Simulation summary

Compound  Space group  System  Functional  Remark  Result
Hf-Ag compound HfAg  P4/nmm, no. 129  r2SCAN-optimized geometry  LAK + Boltzmann transport with a constant mean free path  the same calculation in r2SCAN missed its lab check; a component's sign depends on the scattering that is assumed  low-field ordinary Hall constant at 295 K for a field applied along the a direction (positive if hole-like) 1.69 ×10⁻¹⁰ m³/C; ordinary Hall resistivity per unit field ρ$_H$/B at 295 K for weak B along c (negative for electron-like conduction) 0.769 ×10⁻¹⁰ m³/C; direction-averaged initial slope dρ_H/dB of the ordinary Hall resistivity at 295 K (negative if electron-like) 1.38 ×10⁻¹⁰ m³/C
tantalum nickel silicide (Ta$_3$Ni$_2$Si)  Fd-3m, no. 227  r2SCAN-optimized geometry  PBEsol + Boltzmann transport with a constant mean free path  the same calculation in r2SCAN missed its lab check; the mean Hall coefficient's sign depends on the scattering that is assumed  weak-field ordinary Hall coefficient at 295 K -5.96 ×10⁻¹⁰ m³/C
Sr-Pt-In compound SrPtIn$_4$  Cmcm, no. 63  at the r2SCAN equilibrium geometry, lattice constants ordered a < c < b  HSE06 + Boltzmann transport with a constant relaxation time  the same calculation in r2SCAN missed its lab check on Hall coefficients for a constant mean free path; a component's sign depends on the scattering that is assumed  low-field ordinary Hall constant at 295 K for a field applied along the a direction (positive if hole-like) 0.989 ×10⁻¹⁰ m³/C; low-field ordinary Hall constant at 295 K for a field applied along the b direction (positive if hole-like) 0.138 ×10⁻¹⁰ m³/C; ordinary Hall resistivity per unit field ρ$_H$/B at 295 K for weak B along c (negative for electron-like conduction) 2.85 ×10⁻¹⁰ m³/C; direction-averaged initial slope dρ_H/dB of the ordinary Hall resistivity at 295 K (negative if electron-like) 1.33 ×10⁻¹⁰ m³/C
tantalum chromium boride (Ta$_2$CrB$_2$)  P4/mbm, no. 127  r2SCAN-optimized geometry  r2SCAN+SOC + Boltzmann transport with a constant relaxation time  the same calculation in r2SCAN missed its lab check on Hall coefficients for a constant mean free path; a component's sign depends on the scattering that is assumed  low-field ordinary Hall constant at 295 K for a field applied along the a direction (positive if hole-like) -15.1 ×10⁻¹⁰ m³/C; ordinary Hall resistivity per unit field ρ$_H$/B at 295 K for weak B along c (negative for electron-like conduction) -29.3 ×10⁻¹⁰ m³/C; direction-averaged initial slope dρ_H/dB of the ordinary Hall resistivity at 295 K (negative if electron-like) -19.9 ×10⁻¹⁰ m³/C
Mo  Im-3m  -  PBEsol + Boltzmann transport with electron-phonon scattering  the same calculation in r2SCAN missed its lab check on Hall coefficients for a constant mean free path  weak-field ordinary Hall coefficient at 295 K 1.68 ×10⁻¹⁰ m³/C; phonon-limited μ$_H$(295 K) 32 cm²/(V s)
ScRu6P4  P-6m2  r2SCAN structure  HSE06 + Boltzmann transport with a constant relaxation time  the same calculation in r2SCAN missed its lab check on Hall coefficients for a constant mean free path; a component's sign depends on the scattering that is assumed; so anisotropic that a polycrystal's value can lie far from the mean  low-field ordinary Hall constant at 295 K for a field applied along the a direction (positive if hole-like) -2.92 ×10⁻¹⁰ m³/C; ordinary Hall resistivity per unit field ρ$_H$/B at 295 K for weak B along c (negative for electron-like conduction) 5.94 ×10⁻¹⁰ m³/C; direction-averaged initial slope dρ_H/dB of the ordinary Hall resistivity at 295 K (negative if electron-like) 0.035 ×10⁻¹⁰ m³/C
half-Heusler MgPtSb  -  -  r2SCAN + Boltzmann transport with electron-phonon scattering  this method missed its lab check on Hall coefficients for a constant mean free path  weak-field ordinary Hall coefficient at 295 K 1.82 ×10⁻¹⁰ m³/C; phonon-limited μ$_H$(295 K) 16 cm²/(V s)
MoIr3  P63/mmc  r2SCAN structure  r2SCAN + Boltzmann transport with a constant relaxation time  this method missed its lab check on Hall coefficients for a constant mean free path; a component's sign depends on the scattering that is assumed  low-field ordinary Hall constant at 295 K for a field applied along the a direction (positive if hole-like) 2.10 ×10⁻¹⁰ m³/C; ordinary Hall resistivity per unit field ρ$_H$/B at 295 K for weak B along c (negative for electron-like conduction) 4.01 ×10⁻¹⁰ m³/C; direction-averaged initial slope dρ_H/dB of the ordinary Hall resistivity at 295 K (negative if electron-like) 2.74 ×10⁻¹⁰ m³/C
Ba-Au-Sn compound BaAuSn$_3$  I4mm, no. 107  r2SCAN-optimized geometry  PBEsol + Boltzmann transport with a constant mean free path  the same calculation in r2SCAN missed its lab check; so anisotropic that a polycrystal's value can lie far from the mean  low-field ordinary Hall constant at 295 K for a field applied along the a direction (positive if hole-like) 11.7 ×10⁻¹⁰ m³/C; ordinary Hall resistivity per unit field ρ$_H$/B at 295 K for weak B along c (negative for electron-like conduction) 5.77 ×10⁻¹⁰ m³/C; direction-averaged initial slope dρ_H/dB of the ordinary Hall resistivity at 295 K (negative if electron-like) 9.74 ×10⁻¹⁰ m³/C
LaOs4As12  Im-3  r2SCAN structure  HSE06 + Boltzmann transport with a constant mean free path  the same calculation in r2SCAN missed its lab check  weak-field ordinary Hall coefficient at 295 K 18.4 ×10⁻¹⁰ m³/C
La$_4$B$_2$CI$_5$  C2/m, no. 12  relaxed using the r2SCAN functional, b the shortest axis and a the longest  HSE06 + Boltzmann transport with a constant relaxation time  the same calculation in r2SCAN missed its lab check on Hall coefficients for a constant mean free path; without dispersion, so weakly bound layers or chains may lie too far apart; a component's sign depends on the scattering that is assumed; so anisotropic that a polycrystal's value can lie far from the mean; numerically unsure, as it hardly conducts in one direction  direction-averaged initial slope dρ_H/dB of the ordinary Hall resistivity at 295 K (negative if electron-like) -198 ×10⁻¹⁰ m³/C
hexagonal vanadium diboride  -  r2SCAN-optimized geometry  HSE06 + Boltzmann transport with a constant relaxation time  the same calculation in r2SCAN missed its lab check on Hall coefficients for a constant mean free path  low-field ordinary Hall constant at 295 K for a field applied along the a direction (positive if hole-like) -1.08 ×10⁻¹⁰ m³/C; ordinary Hall resistivity per unit field ρ$_H$/B at 295 K for weak B along c (negative for electron-like conduction) -1.14 ×10⁻¹⁰ m³/C; direction-averaged initial slope dρ_H/dB of the ordinary Hall resistivity at 295 K (negative if electron-like) -1.10 ×10⁻¹⁰ m³/C
CaCu4P2  P42/mnm  r2SCAN structure  r2SCAN + Boltzmann transport with a constant mean free path  this method missed its lab check; so anisotropic that a polycrystal's value can lie far from the mean  low-field ordinary Hall constant at 295 K for a field applied along the a direction (positive if hole-like) 0.301 ×10⁻¹⁰ m³/C; ordinary Hall resistivity per unit field ρ$_H$/B at 295 K for weak B along c (negative for electron-like conduction) -19.3 ×10⁻¹⁰ m³/C; direction-averaged initial slope dρ_H/dB of the ordinary Hall resistivity at 295 K (negative if electron-like) -6.23 ×10⁻¹⁰ m³/C
zirconium cobalt arsenide (Zr$_6$CoAs$_2$)  P-62m, no. 189  r2SCAN-optimized geometry  HSE06 + Boltzmann transport with a constant mean free path  the same calculation in r2SCAN missed its lab check; so anisotropic that a polycrystal's value can lie far from the mean  low-field ordinary Hall constant at 295 K for a field applied along the a direction (positive if hole-like) -1.86 ×10⁻¹⁰ m³/C; ordinary Hall resistivity per unit field ρ$_H$/B at 295 K for weak B along c (negative for electron-like conduction) 16.5 ×10⁻¹⁰ m³/C; direction-averaged initial slope dρ_H/dB of the ordinary Hall resistivity at 295 K (negative if electron-like) 4.25 ×10⁻¹⁰ m³/C
skutterudite-type NiSb$_3$  -  r2SCAN-optimized geometry  PBEsol + Boltzmann transport with a constant relaxation time  the same calculation in r2SCAN missed its lab check on Hall coefficients for a constant mean free path  weak-field ordinary Hall coefficient at 295 K -3.04 ×10⁻¹⁰ m³/C
Au-Al compound Au$_2$Al  Pnma, no. 62  structure optimized with r2SCAN, axes chosen so that c > a > b  PBEsol + Boltzmann transport with a constant relaxation time  the same calculation in r2SCAN missed its lab check on Hall coefficients for a constant mean free path  low-field ordinary Hall constant at 295 K for a field applied along the a direction (positive if hole-like) 1.18 ×10⁻¹⁰ m³/C; low-field ordinary Hall constant at 295 K for a field applied along the b direction (positive if hole-like) 0.578 ×10⁻¹⁰ m³/C; ordinary Hall resistivity per unit field ρ$_H$/B at 295 K for weak B along c (negative for electron-like conduction) 2.67 ×10⁻¹⁰ m³/C; direction-averaged initial slope dρ_H/dB of the ordinary Hall resistivity at 295 K (negative if electron-like) 1.48 ×10⁻¹⁰ m³/C
L12 TiPd$_3$  Pm-3m, no. 221  r2SCAN-optimized geometry  r2SCAN+SOC + Boltzmann transport with a constant relaxation time  the same calculation in r2SCAN missed its lab check on Hall coefficients for a constant mean free path; the mean Hall coefficient's sign depends on the scattering that is assumed  weak-field ordinary Hall coefficient at 295 K 15.7 ×10⁻¹⁰ m³/C
scandium rhodium phosphide (ScRh$_6$P$_4$)  P-6, no. 174  r2SCAN-optimized geometry  HSE06 + Boltzmann transport with a constant relaxation time  the same calculation in r2SCAN missed its lab check on Hall coefficients for a constant mean free path; so anisotropic that a polycrystal's value can lie far from the mean  low-field ordinary Hall constant at 295 K for a field applied along the a direction (positive if hole-like) -2.56 ×10⁻¹⁰ m³/C; ordinary Hall resistivity per unit field ρ$_H$/B at 295 K for weak B along c (negative for electron-like conduction) -8.44 ×10⁻¹⁰ m³/C; direction-averaged initial slope dρ_H/dB of the ordinary Hall resistivity at 295 K (negative if electron-like) -4.52 ×10⁻¹⁰ m³/C
rubidium silver selenide (RbAg$_5$Se$_3$)  P4/nbm, no. 125  r2SCAN-optimized geometry  HSE06 + Boltzmann transport with a constant relaxation time  the same calculation in r2SCAN missed its lab check on Hall coefficients for a constant mean free path; its Fermi surface is small, so slight doping could change this greatly; a component's sign depends on the scattering that is assumed; so anisotropic that a polycrystal's value can lie far from the mean  low-field ordinary Hall constant at 295 K for a field applied along the a direction (positive if hole-like) -8980 ×10⁻¹⁰ m³/C; ordinary Hall resistivity per unit field ρ$_H$/B at 295 K for weak B along c (negative for electron-like conduction) -7590 ×10⁻¹⁰ m³/C; direction-averaged initial slope dρ_H/dB of the ordinary Hall resistivity at 295 K (negative if electron-like) -8520 ×10⁻¹⁰ m³/C
Li-Rh-In compound LiRhIn$_2$  Fm-3m, no. 225  r2SCAN-optimized geometry  LAK + Boltzmann transport with a constant relaxation time  the same calculation in r2SCAN missed its lab check on Hall coefficients for a constant mean free path  weak-field ordinary Hall coefficient at 295 K 1.10 ×10⁻¹⁰ m³/C
CrB-type ZrPt  -  at the r2SCAN equilibrium geometry, lattice constants ordered a < c < b  PBEsol + Boltzmann transport with a constant relaxation time  the same calculation in r2SCAN missed its lab check on Hall coefficients for a constant mean free path; the lattice has imaginary phonons at 295 K in one or more functionals  low-field ordinary Hall constant at 295 K for a field applied along the a direction (positive if hole-like) -3.81 ×10⁻¹⁰ m³/C; low-field ordinary Hall constant at 295 K for a field applied along the b direction (positive if hole-like) -3.42 ×10⁻¹⁰ m³/C; ordinary Hall resistivity per unit field ρ$_H$/B at 295 K for weak B along c (negative for electron-like conduction) -1.86 ×10⁻¹⁰ m³/C; direction-averaged initial slope dρ_H/dB of the ordinary Hall resistivity at 295 K (negative if electron-like) -3.03 ×10⁻¹⁰ m³/C
Li4Sr3Sb4  Immm  r2SCAN structure, axes a < b < c  r2SCAN + Boltzmann transport with a constant relaxation time  this method missed its lab check on Hall coefficients for a constant mean free path; without dispersion, so weakly bound layers or chains may lie too far apart; its Fermi surface is small, so slight doping could change this greatly; a component's sign depends on the scattering that is assumed; so anisotropic that a polycrystal's value can lie far from the mean  low-field ordinary Hall constant at 295 K for a field applied along the a direction (positive if hole-like) 66.1 ×10⁻¹⁰ m³/C; low-field ordinary Hall constant at 295 K for a field applied along the b direction (positive if hole-like) 188 ×10⁻¹⁰ m³/C; ordinary Hall resistivity per unit field ρ$_H$/B at 295 K for weak B along c (negative for electron-like conduction) 42.7 ×10⁻¹⁰ m³/C; direction-averaged initial slope dρ_H/dB of the ordinary Hall resistivity at 295 K (negative if electron-like) 99.0 ×10⁻¹⁰ m³/C
calcium nickel germanide (Ca$_2$Ni$_3$Ge$_2$)  Pmma, no. 51  relaxed using the r2SCAN functional, b the shortest axis and a the longest  r2SCAN + Boltzmann transport with a constant mean free path  this method missed its lab check; so anisotropic that a polycrystal's value can lie far from the mean  low-field ordinary Hall constant at 295 K for a field applied along the a direction (positive if hole-like) -3.41 ×10⁻¹⁰ m³/C; low-field ordinary Hall constant at 295 K for a field applied along the b direction (positive if hole-like) 7.15 ×10⁻¹⁰ m³/C; ordinary Hall resistivity per unit field ρ$_H$/B at 295 K for weak B along c (negative for electron-like conduction) 2.08 ×10⁻¹⁰ m³/C; direction-averaged initial slope dρ_H/dB of the ordinary Hall resistivity at 295 K (negative if electron-like) 1.94 ×10⁻¹⁰ m³/C
CsCl-type LuRh  -  r2SCAN-optimized geometry  r2SCAN+SOC + Boltzmann transport with a constant mean free path  the same calculation in r2SCAN missed its lab check; the mean Hall coefficient's sign depends on the scattering that is assumed  weak-field ordinary Hall coefficient at 295 K 0.332 ×10⁻¹⁰ m³/C
γ-platinum dibismuthide  -  r2SCAN-optimized geometry  r2SCAN + Boltzmann transport with a constant mean free path  this method missed its lab check; without dispersion, so weakly bound layers or chains may lie too far apart  low-field ordinary Hall constant at 295 K for a field applied along the a direction (positive if hole-like) 7.46 ×10⁻¹⁰ m³/C; ordinary Hall resistivity per unit field ρ$_H$/B at 295 K for weak B along c (negative for electron-like conduction) 9.29 ×10⁻¹⁰ m³/C; direction-averaged initial slope dρ_H/dB of the ordinary Hall resistivity at 295 K (negative if electron-like) 8.07 ×10⁻¹⁰ m³/C
A15 V$_3$Ir  -  r2SCAN-optimized geometry  r2SCAN + Boltzmann transport with a constant mean free path  this method missed its lab check; the mean Hall coefficient's sign depends on the scattering that is assumed; the bands' parts of the mean Hall coefficient nearly cancel, so unequal scattering could change even its sign  weak-field ordinary Hall coefficient at 295 K -0.657 ×10⁻¹⁰ m³/C
zirconium beryllium silicide (ZrBeSi)  P6$_3$/mmc, no. 194  r2SCAN-optimized geometry  HSE06 + Boltzmann transport with a constant relaxation time  the same calculation in r2SCAN missed its lab check on Hall coefficients for a constant mean free path  low-field ordinary Hall constant at 295 K for a field applied along the a direction (positive if hole-like) -20.1 ×10⁻¹⁰ m³/C; ordinary Hall resistivity per unit field ρ$_H$/B at 295 K for weak B along c (negative for electron-like conduction) -53.6 ×10⁻¹⁰ m³/C; direction-averaged initial slope dρ_H/dB of the ordinary Hall resistivity at 295 K (negative if electron-like) -31.3 ×10⁻¹⁰ m³/C
La-Ni-In compound La$_2$Ni$_2$In  Pbam, no. 55  structure optimized with r2SCAN, axes chosen so that b > a > c  LAK + Boltzmann transport with a constant mean free path  the same calculation in r2SCAN missed its lab check; so anisotropic that a polycrystal's value can lie far from the mean  low-field ordinary Hall constant at 295 K for a field applied along the a direction (positive if hole-like) 1.12 ×10⁻¹⁰ m³/C; low-field ordinary Hall constant at 295 K for a field applied along the b direction (positive if hole-like) -1.19 ×10⁻¹⁰ m³/C; ordinary Hall resistivity per unit field ρ$_H$/B at 295 K for weak B along c (negative for electron-like conduction) -10.5 ×10⁻¹⁰ m³/C; direction-averaged initial slope dρ_H/dB of the ordinary Hall resistivity at 295 K (negative if electron-like) -3.53 ×10⁻¹⁰ m³/C
HfNiSi  Pnma  r2SCAN structure, axes b < a < c  LAK + Boltzmann transport with a constant mean free path  the same calculation in r2SCAN missed its lab check; a component's sign depends on the scattering that is assumed  low-field ordinary Hall constant at 295 K for a field applied along the a direction (positive if hole-like) -188 ×10⁻¹⁰ m³/C; low-field ordinary Hall constant at 295 K for a field applied along the b direction (positive if hole-like) 13.1 ×10⁻¹⁰ m³/C; ordinary Hall resistivity per unit field ρ$_H$/B at 295 K for weak B along c (negative for electron-like conduction) 68.1 ×10⁻¹⁰ m³/C; direction-averaged initial slope dρ_H/dB of the ordinary Hall resistivity at 295 K (negative if electron-like) -35.6 ×10⁻¹⁰ m³/C
barium platinum antimonide (BaPtSb)  P-6m2, no. 187  r2SCAN-optimized geometry  HSE06 + Boltzmann transport with a constant relaxation time  the same calculation in r2SCAN missed its lab check on Hall coefficients for a constant mean free path; without dispersion, so weakly bound layers or chains may lie too far apart; so anisotropic that a polycrystal's value can lie far from the mean  low-field ordinary Hall constant at 295 K for a field applied along the a direction (positive if hole-like) 3.62 ×10⁻¹⁰ m³/C; ordinary Hall resistivity per unit field ρ$_H$/B at 295 K for weak B along c (negative for electron-like conduction) 6.47 ×10⁻¹⁰ m³/C; direction-averaged initial slope dρ_H/dB of the ordinary Hall resistivity at 295 K (negative if electron-like) 4.57 ×10⁻¹⁰ m³/C
HgTl  Pm-3m  r2SCAN structure  HSE06 + Boltzmann transport with a constant relaxation time  the same calculation in r2SCAN missed its lab check on Hall coefficients for a constant mean free path  weak-field ordinary Hall coefficient at 295 K -2.24 ×10⁻¹⁰ m³/C
yttrium iridium boride (YIr$_3$B$_2$)  P6/mmm, no. 191  r2SCAN-optimized geometry  PBEsol + Boltzmann transport with a constant mean free path  the same calculation in r2SCAN missed its lab check; so anisotropic that a polycrystal's value can lie far from the mean  low-field ordinary Hall constant at 295 K for a field applied along the a direction (positive if hole-like) 1.19 ×10⁻¹⁰ m³/C; ordinary Hall resistivity per unit field ρ$_H$/B at 295 K for weak B along c (negative for electron-like conduction) -6.07 ×10⁻¹⁰ m³/C; direction-averaged initial slope dρ_H/dB of the ordinary Hall resistivity at 295 K (negative if electron-like) -1.23 ×10⁻¹⁰ m³/C